When an O atom (bonded to 2 In and 1 Ga; 2.81 Å from the defect) at an O vacancy holding one H (charge -1; as H on metal; the missing O was bonded to 3 In and 1 Zn; nearest metals Zn at 1.7 Å, In at 1.9 Å, In at 2.0 Å, In at 2.4 Å and Ga at 3.7 Å) in amorphous In-Ga-Zn oxide (In:Ga:Zn = 2:1:1) is calculated with DFT-r2SCAN (remark: such values missed their lab check; a learned potential made the glass; it may ionize in a larger cell; metals trap two of the electrons, and in HSE06 such forms are almost never as stable as charge +1; the sign means little, as η is near 1), the ¹⁷O NMR quadrupolar coupling parameter C_Q is 4.51 MHz and the electric-field-gradient (EFG) asymmetry η is 0.96. When an O atom (bonded to 2 In and 2 Zn; 3.70 Å from the defect) at interstitial H (charge -1; as a hydroxyl; nearest metals Zn at 2.3 Å, In at 2.5 Å, Zn at 2.5 Å, Zn at 2.7 Å and In at 3.0 Å) in amorphous In-Zn oxide (In:Zn = 1:1) is calculated with LAK on r2SCAN geometries (remark: such values missed their lab check; a learned potential made the glass; it may ionize in a larger cell; metals trap two of the electrons, and in HSE06 such forms are almost never as stable as charge +1; includes a lasting rearrangement of the glass), the ¹⁷O NMR quadrupolar coupling parameter C_Q is 2.26 MHz. When an O atom (bonded to 2 In and 2 Zn; 3.12 Å from the defect) at interstitial H (charge -1; as H on metal; nearest metals Zn at 1.7 Å, In at 2.1 Å, In at 2.2 Å, In at 3.0 Å and In at 3.0 Å) in amorphous In-Zn oxide (In:Zn = 2:1) is calculated with HSE06 on r2SCAN geometries (remark: such values missed their lab check; a learned potential made the glass; usually not the lowest form at this charge), the ¹⁷O NMR quadrupolar coupling parameter C_Q is -3.20 MHz. When an O atom (bonded to 2 In and 1 Ga at 1.84 to 2.16 Å) in amorphous In-Ga-Zn oxide (In:Ga:Zn = 1:3:6) (defect-free, quenched sample 5) is calculated with r2SCAN with semicore states (remark: such values missed their lab check; a learned potential made the glass), the ¹⁷O NMR quadrupolar coupling parameter C_Q is 2.91 MHz. We ran DFT-r2SCAN on an O atom (bonded to 4 In; 3.90 Å from the defect) at an O vacancy (charge +2; the missing O was bonded to 4 In; nearest metals In at 2.5 Å, In at 2.6 Å, In at 2.7 Å, In at 2.8 Å and Ga at 2.9 Å) in non-crystalline In-Ga oxide of metal composition In:Ga = 3:1 (remark: such values missed their lab check; a learned potential made the glass) and found that its ¹⁷O NMR quadrupolar coupling parameter C_Q is 2.70 MHz and its electric-field-gradient (EFG) asymmetry η is 0.56. When an O atom (bonded to 1 Ga and 3 Zn; 2.92 Å from the defect) at interstitial H (charge +1; as a hydroxyl; nearest metals Ga at 2.4 Å, Zn at 2.6 Å, Zn at 2.7 Å, In at 2.7 Å and Ga at 3.0 Å) in In-Ga-Zn oxide (amorphous, 2:1:3 metal atomic ratio) is calculated with DFT-r2SCAN (remark: such values missed their lab check; a learned potential made the glass; the sign means little, as η is near 1), the ¹⁷O NMR quadrupolar coupling parameter C_Q is -1.98 MHz and the electric-field-gradient (EFG) asymmetry η is 1. When an O atom (bonded to 1 In and 2 Ga at 1.88 to 2.11 Å) in non-crystalline In-Ga oxide of metal composition In:Ga = 1:2 (defect-free, quenched sample 7) is calculated with r2SCAN with semicore states (remark: such values missed their lab check; a learned potential made the glass), the ¹⁷O NMR quadrupolar coupling parameter C_Q is 5.08 MHz. We ran LAK on r2SCAN geometries on an O atom (bonded to 3 Ga at 1.82 to 2.03 Å) in In-Ga-Zn oxide (amorphous, 1:4:1 metal atomic ratio) (defect-free, quenched sample 3) (remark: such values missed their lab check; a learned potential made the glass) and found that its ¹⁷O NMR quadrupolar coupling parameter C_Q is 3.50 MHz.